Calculated properties

According to HSE, Mg adsorbed on free-standing single-layer 2H-MoSe2 (remark: such sites, shapes and spins missed their lab check) has a total magnetic moment (spin only) in charge state +2 of 0.0 μ_B, a shortest Mg–Se bond length, charge state +2 of 2.51 Å, a Mg height above the top atomic layer in charge state +2 of 1.56 Å, a Bader net charge on magnesium in charge state +2 of 1.62 e, a total magnetic moment (spin only) in charge state +1 of 1 μ_B and a shortest Mg–Se bond length, charge state +1 of 2.73 Å.
At the HSE level, the C interstitial near the SiO2/4H-SiC(1-100) interface (0.9 Å into the 4H-SiC from interface 1, bonded to 3 C at charge +2, bonded to 3 C + 1 Si at charge -2) (remark: one site in one model; the defect moves or rebonds away from this site) shows a net magnetic moment (spin only) in charge state +1 of 1 μ_B, a length of the shortest bond formed by the C atom, with C, in the +1 charge state of 1.473 Å, an IAO-based partial atomic charge on C at total charge +1 of 0.19 e and a Hirshfeld spin population of the most spin-polarized atom, Si, charge state +1 of 0.54 μ_B.
According to HSE06+D3(BJ), a missing W atom near the interface between an amorphous Al2O3 overlayer and monolayer WSe2 (z = 3.2 Å into the ML WSe2 from interface 2, site with 6 Se nearest neighbours) (remark: one site in one model) has a net magnetic moment (spin only) in charge state +1 of 3 μ_B, a R_min(Se-Se) across the vacancy (charge +1) of 3.11 Å and a Hirshfeld spin population of the most spin-polarized atom, Se, charge state +1 of 0.41 μ_B.
According to HSE, an O vacancy with 2 H atoms added near the interface between amorphous SiO2 and β-Ga2O3(-201) (1.0 Å inside β-phase Ga2O3 from interface #1) (remark: one site in one model) has a net magnetic moment (spin only) in charge state +1 of 1 μ_B and a Hirshfeld spin population of the most spin-polarized atom, Ga, charge state +1 of 0.52 μ_B.
At the HSE level, an O vacancy next to 2 substitutional Y on 2 Hf sites near the amorphous SiO2/monoclinic HfO2(001) interface (0.7 Å inside the m-HfO2 layer, measured from interface 1) (remark: one site in one model) shows a net magnetic moment (spin only) in charge state -1 of 1 μ_B and a Hirshfeld spin population of the most spin-polarized atom, Y, charge state -1 of 0.37 μ_B.
At the HSE level, an O vacancy with 2 of its neighboring O swapped for 2 N, near the a-SiO2/a-InGaZnO4 interface (in the amorphous InGaZnO4, 0.8 Å away from interface 1) (remark: one site in one model; involves a charge at which two N have bonded as N2 or its anion) shows a net magnetic moment (spin only) in charge state +6 of 0.00 μ_B.
At the HSE06+D3(BJ) level, Mo on Si's site near the interface of amorphous SiO2 on monolayer MoS2 (3.1 Å into the amorphous SiO2 from interface 2, at a site bonded to 4 O) (remark: one site in one model) shows a net magnetic moment (spin only) in charge state +1 of 1 μ_B, a shortest bond distance from the Mo atom, to a neighbouring O, charge state +1 of 1.822 Å, an IAO-based partial atomic charge on Mo at total charge +1 of 1.86 e and a Hirshfeld spin population of the most spin-polarized atom, Mo, charge state +1 of 0.78 μ_B.
At the HSE level, substitutional N on the Si site with added H near the HfO2/Si(001) interface (2.1 Å into the silicon from its upper (001) interface with HfO2 (interface 1)) (remark: one site in one model; its depth differs with its charge) shows a net magnetic moment (spin only) in charge state +2 of 0.00 μ_B.
According to HSE, interstitial O near the a-HfO2/a-InGa3Zn2O8 interface (interface 1, 2.5 Å into a-HfO2, bonds to 2 Hf + 1 O (q = +2) and to 3 Hf + 1 Zn (q = -2)) (remark: one site in one model; the defect moves or rebonds away from this site) has a net magnetic moment (spin only) in charge state 0 of 0.00 μ_B, a shortest bond distance from the O atom, to a neighbouring Zn, charge state 0 of 1.958 Å and an IAO-based partial atomic charge on O at total charge 0 of -0.92 e.
At the r²SCAN level, interstitially incorporated Ti in amorphous Si2N2O (defect charge 0, energetically preferred site of each cell, arithmetic mean over cells) (remark: a learned potential made the glass; the guest binds to a flaw of the glass in some cells) shows a total spin magnetic moment of 1.3 μ_B.
At the HSE level, V_Si near the SiO2/Si0.75Ge0.25(110) interface (Si0.75Ge0.25 pseudomorphic to Si) (0.8 angstroms inside the Si0.75Ge0.25 from interface 1, at a site with 1 O and 3 Si bonds) (remark: one site in one model) shows a net magnetic moment (spin only) in charge state -1 of 1 μ_B, a shortest O-Si distance across the vacancy in charge state -1 of 1.64 Å and a Hirshfeld spin population of the most spin-polarized atom, Si, charge state -1 of 0.53 μ_B.
At the r²SCAN level, an extra Ge atom in amorphous SiOₓ with x = 1.5 (charge +1, mean over cells' lowest sites) (remark: the glass is a bond-switching model; charge or spin leaves the guest in some cells) shows a total spin magnetic moment of 1 μ_B.
According to HSE, an adatom of Cl on the S face on free-standing monolayer MoSSe (Janus 2H) (remark: such sites, shapes and spins missed their lab check) has a total magnetic moment (spin only) in charge state +1 of 0.0 μ_B, a shortest Cl–S bond length, charge state +1 of 2.01 Å, a Cl height above the top atomic layer in charge state +1 of 1.90 Å, a Bader net charge on chlorine in charge state +1 of -0.15 e, a total magnetic moment (spin only) in charge state 0 of 1 μ_B and a shortest Cl–S bond length, charge state 0 of 2.43 Å.
At the HSE level, F-decorated O vacancy near the interface of amorphous ZrO2 on amorphous Al2O3 (in the amorphous Al2O3, 0.1 Å away from interface 1) (remark: one site in one model) shows a net magnetic moment (spin only) in charge state +3 of 0.00 μ_B, a shortest bond distance from the F atom, to a neighbouring Zr, charge state +3 of 2.224 Å and an IAO-based partial atomic charge on F at total charge +3 of -0.53 e.
According to HSE, a near-interface Ga vacancy with added H in an amorphous HfO2/amorphous InGaZnO4 stack (in the amorphous InGaZnO4, 1.0 Å away from interface 1) (remark: one site in one model; its depth differs with its charge) has a net magnetic moment (spin only) in charge state +1 of 1 μ_B, a shortest bond distance from the H atom, to a neighbouring O, charge state +1 of 0.985 Å, an IAO-based partial atomic charge on H at total charge +1 of 0.38 e and a Hirshfeld spin population of the most spin-polarized atom, O, charge state +1 of 0.49 μ_B.
At the HSE level, missing N atom near the interface of a SiO2 film on GaN(1-100) (0.5 angstroms inside the GaN from interface 1, at a site with 3 Ga and 1 Si bonds) (remark: one site in one model) shows a net magnetic moment (spin only) in charge state -3 of 0.00 μ_B and a shortest Si-Ga distance across the vacancy in charge state -3 of 2.52 Å.